Computed values

## Zr4PtGa(211) slab in I422, No. 97
PET-MAD, on structures that it relaxed and DFT didn't results
remark: on the ZrPt side of (211), O nearest to Zr, H to Pt
ΔE‡(H2O* dissociation, MLIP//MLIP): 0.07 eV
transition-state energy ETS for dissociative adsorption of H2O (ML force field for both relaxation and energies): -1.16 eV

## Zr3Ru4In(11-20) slab in R-3m, No. 166
PET-MAD, on structures that it relaxed and DFT didn't results
remark: on (11−20), O next to Zr, H to Ru
ΔE‡(H2O* dissociation, MLIP//MLIP): 0.32 eV
transition-state energy ETS for dissociative adsorption of H2O (ML force field for both relaxation and energies): -0.68 eV

## HfCo3Si2(100) slab in C2/m, No. 12
PET-MAD, on structures that it relaxed and DFT didn't results
remark: on the second side of (100), O next to Hf, H to Co and Hf
ΔE‡(H2O* dissociation, MLIP//MLIP): 0.39 eV
transition-state energy ETS for dissociative adsorption of H2O (ML force field for both relaxation and energies): -0.653 eV